DFT results

a-Ge12Si28Sb14Se46 by r2SCAN with HSE06's shift (remark: a learned potential made the glass; this method failed a lab check: Tauc gap, between like materials) → calculated Tauc gap 1.291 eV
a-Sb35Te42Se23 by r2SCAN with HSE06's shift (remark: a learned potential made the glass; this method failed a lab check: Tauc gap, between like materials) → calculated Tauc gap 0.869 eV